Sr5CaAl2O8F2 in Fmm2, S incorporated on the F sublattice (SF), under the most favorable growth conditions for the defect by r2SCAN with HSE06 band edges -> formation energy with the Fermi level at midgap 2.12 eV
Cu4Ga3AlSe8(001) surface in P1, Se-terminated, with Ga, Se, Ga, Se, Cu, Se, Cu, Se and Ga beneath, from the bulk band edges by hybrid DFT (HSE06) -> E_vac − E_CBM 4.1 eV
CdZnTe2 in P-4m2, Te-on-Zn antisite (TeZn) by r2SCAN+rVV10 with HSE06 band edges (remark: further charges may be stable) -> PL band width W(300 K) for hole capture by the -2 state 0.30 eV
wurtzite indium mononitride in P63mc, C incorporated on the N sublattice (CN) by r2SCAN with HSE06 band edges (remark: further charges may be stable) -> number of unpaired electrons per defect of charge 0 1
Y3Au3Sb4 in I-43d, Y-site vacancy (VY) by r2SCAN with HSE06 band edges (remark: further charges may be stable) -> number of unpaired electrons per defect of charge 0 1, number of unpaired electrons per defect of charge -1 0.00, number of unpaired electrons per defect of charge -3 0.00
BaMgP in P4/nmm by r2SCAN+rVV10 -> exfoliation energy normalised by in-plane area 63.9 meV/Å^2, energy cost per atom of exfoliating a layer 191 meV per atom, monolayer density of states at the Fermi level 1.09 per eV per atom, monolayer work function 3.23 eV, monolayer thickness between outermost atomic centers 6.14 Å
zircon (ZrSiO4), defect pair of Al incorporated on the Si sublattice and N incorporated on the O sublattice (AlSi–NO) by hybrid DFT (HSE06) (remark: Al_Si–N_O(+6) has rearranged away from the named sites; Al_Si–N_O(+6) may not be converged; N_O(+5) can rearrange into a lower defect; N_O(+5) may not be converged; the host may rearrange around N_O(+5)) -> complex binding energy ((Al_Si-N_O)⁶⁺ formed from Al_Si⁺ + N_O⁵⁺, positive means attraction) 5.52 eV
Al7BN8 in Cm, N vacancy, site 2a at 0.42 0 0.67 by DD-RSH-CAM -> trap level E_t − E_v (−/0) 5.08 eV, trap depth E_c − E_t (−/0) 0.89 eV, trap level E_t − E_v (2−/−) 5.74 eV, trap depth E_c − E_t (2−/−) 0.22 eV
ZnS in F-43m, Ga migration by the vacancy mechanism, zinc-blende, on Zn's site, paired with a vacancy of Zn, charge -1 by DFT (r2SCAN) -> 3D migration barrier 1.63 eV, maximum E_saddle among steps that move the dopant 1.63 eV
silver(I) disulfate (Ag2S2O7) in P-1, (001) slab, O-terminated, with Ag beneath by DFT (r2SCAN) -> mean in-plane tensile surface stress 0.6 N/m
monoclinic zirconium(IV) oxide in P21/c, Ni in an interstitial position (Ni_i) by hybrid DFT (HSE06) (remark: further charges may be stable) -> zero-phonon line for hole capture in charge state +1 2.77 eV, Franck-Condon shift d_FC for capture of a hole by a center of charge +1 1.31 eV, mean phonon energy of the q → q + 1 hole-capture transition with q = +1 65 meV, S (Huang–Rhys, lower bound) for h⁺ capture at q = +1 20.2, classical energy barrier for hole capture by multiphonon emission at charge +1 0.41 eV, emission peak energy for radiative hole capture in charge state +1 1.46 eV
CaV4O10 in Pmm2, neutral Ca-site vacancy (v_Ca), under calcium-rich conditions by r2SCAN+U -> E_form 6.1 eV
Mg6SiO8(100) surface in Fm-3m, Mg2SiO4-terminated, with O beneath, from the bulk band edges by DFT (r2SCAN) -> VBM depth below vacuum 6.2 eV
Ga2TeS2 in I41md, S vacancy by r2SCAN+rVV10 with HSE06 band edges -> number of unpaired electrons per defect of charge +2 0.00, number of unpaired electrons per defect of charge 0 0.00, number of unpaired electrons per defect of charge -1 1, number of unpaired electrons per defect of charge -2 0.00
Sr2YGaS5(010) surface in Cmc21, S-terminated, with S beneath by DFT (r2SCAN) -> height of occupied surface states above the valence-band maximum (VBM) 0.93 eV, mean in-plane tensile surface stress -0.3 N/m
MnSn2Br6 in C2/m by r2SCAN+U+rVV10 -> shortest Mn–Br bond length 2.63 Å, shortest Sn–Br bond length 2.83 Å
Cu2ZnO4 in Fd-3m, (311) surface, ending in Cu over 3 O by DFT (r2SCAN) -> WF 6.0 eV
indium pyrosilicate (In2Si2O7) in C2/m, F incorporated on the O sublattice (FO), most favourable growth environment for this defect, position 4i, (x, y, z) = (0.39, 0, 0.72) by r2SCAN with HSE06 band edges (remark: further charges may be stable) -> energy of formation for net charge +1 with the electron chemical potential at the VBM -2.75 eV, energy of formation for net charge -1 with the electron chemical potential at the VBM 7.28 eV
Cd2P6O17 in P21/c, native Cd interstitial (Cd_i), under the most favorable growth conditions for the defect by r2SCAN with HSE06 band edges (remark: further charges may be stable; By its imaginary polar vibration the perfect crystal would distort at 0 K, and these numbers are for the undistorted form) -> formation energy with the Fermi level at midgap 2.03 eV
Pd3Bi2S2(100) surface in I213, Pd2Bi4-terminated, with PdS2 beneath by DFT (r2SCAN) -> WF 4.2 eV
4H-SiC in P63mc, Ga on Si's site next to Mg on Si's site by DFT (r2SCAN) -> trap level E_t − E_v (−/0) 0.37 eV, trap level E_t − E_v (2−/−) 0.81 eV, trap level E_t − E_v (3−/2−) 1.56 eV
HoCuS2(100) surface in Pnma, S-terminated, with Ho beneath by DFT (r2SCAN) (remark: 4f levels left out) -> mean in-plane tensile surface stress 0.3 N/m
aluminium thiophosphate (AlPS4) in P222, (001) slab, terminated by 2 S, with AlP and 2 S beneath by r2SCAN+rVV10 -> mean E_surf 0.11 J/m^2, mean direction-averaged surface stress (tensile positive) 0.1 N/m
lithium tetrafluoroantimonate(III) (LiSbF4) in P213, (100) slab, F-terminated, with F, Sb and Li beneath by DFT (r2SCAN) -> height of occupied surface states above the valence-band maximum (VBM) 0.10 eV, empty surface state depth below E_C 0.13 eV, mean in-plane tensile surface stress 0.2 N/m
Ba4PtTi2O10(001) surface in Cmce, terminated by half a layer of O, with TiO2 beneath by DFT (r2SCAN) -> displacement of surface oxygen atoms away from the middle of the slab -0.36 Å
K3B6O10Br in R3m, Br-site vacancy (VBr) by hybrid DFT (HSE06) -> trap level E_t − E_v (0/+) 4.70 eV, trap depth E_c − E_t (0/+) 1.95 eV, trap level E_t − E_v (−/0) 6.27 eV, trap depth E_c − E_t (−/0) 0.38 eV
orthorhombic ruthenium ditelluride(110) surface, Te-terminated, with Te and 2 Ru beneath by DFT (r2SCAN) -> E_surf 1.1 J/m^2
Hg2CdZnS4 in I-42m, Li on Zn's site by DD-RSH-CAM -> trap level E_t − E_v (−/+) 0.65 eV, trap depth E_c − E_t (−/+) 1.08 eV
Mg2BrCl3 in R-3m, Sc on Mg's site, site 9e at 0.5 0 0 by hybrid DFT (HSE06) -> trap level E_t − E_v (0/+) 4.18 eV, trap depth E_c − E_t (0/+) 2.34 eV
Hf3GeO8(112) surface in I-42m, terminated by 2 O, with O beneath and, on the other side, O-terminated, with O and 2 O beneath by DFT (r2SCAN) -> mean E_surf 1.45 J/m^2, height of occupied surface states above the valence-band maximum (VBM) 0.36 eV, empty surface state depth below E_C 0.60 eV, mean direction-averaged surface stress (tensile positive) 4.2 N/m
YOF in P21/c, C on O's site, in the growth that favours it most by r2SCAN with HSE06 band edges (remark: further charges may be stable) -> formation energy with the Fermi level at midgap 4.01 eV
GaAlP2(11-20) surface in R3m, GaAlP2-terminated, with GaAlP2 beneath, from the bulk band edges by hybrid DFT (HSE06) -> E_vac − E_CBM 3.7 eV